Within r2SCAN, the Ti-Co-Pd compound Ti₃CoPd₂ (P4/mmm, No. 123) (remark: doubtful: it relaxed to a cell whose proportions differ from the given one's by over 8%) is found to have a volume per atom of 14.9 Å³ per atom.

an americium(III) oxychloride(100) slab (P4/nmm, No. 129) (9.9 Å film) was studied in HSEsol (remark: doubtful: it includes the strain energy of another functional's geometry), where its γ_surf equals 0.83 J m-2.

AuCu5Sn4Bi2 (P3m1) was studied in PBEsol, where its electronic density of states near the Fermi level (within about 0.4 eV) equals 0.394 states/eV per atom.

Co substituting for Ir in La2Ir2Ni (C2/m) (1 in 12) was studied in r2SCAN, where its substitutional energy equals 1.63 eV.

a lanthanum titanium trioxide(001) slab (C2/m, No. 12) (5.8 Å film) was studied in r2SCAN, where its VBM depth below vacuum equals 2.83 eV.

Within PBEsol, BeZnTeS (Cm) is found to have an E_f of -0.57 eV per atom.

Within rSCAN, the Rh-Ga compound RhGa₄ (P4̄2₁c, No. 114) is found to have an electronic density of states near the Fermi level (within about 0.2 eV) of 0.258 states/eV per atom.

Within HISS, the (110) surface of LaTl₅S₄ (lanthanum thallium sulfide) (C2/m, No. 12) (8.1 Å film) is found to have a calculated bandgap energy of 2.20 eV.

Within PBEsol+DMFT, a (001) film of Ti-Pt-Au compound TiPtAu (about 8 Å thick (on the ordered crystal's own axes), with Zn for the outermost Au) is found to have a maximum dynamically screened moment of a d shell in the paramagnetic state of 0.170 μB, an instantaneous d-shell moment (maximum over sites) of 1.651 μB and a m*/m_band of 1.169.

the Fe-Pt-Ni compound FePt₄Ni₃ (I4/mmm, No. 139) was studied in PET-OMat-S (machine-learned potential), where its volume per atom equals 13.4 Å³ per atom.

Cd2OTe (I-42d) was studied in HSE06 (remark: doubtful: it includes the strain energy of another functional's geometry), where its E_f equals -0.71 eV per atom.

ferrous tantalate (C2/m, No. 12) was studied in MS0, where its magnetic moment equals 0.44 μB per atom.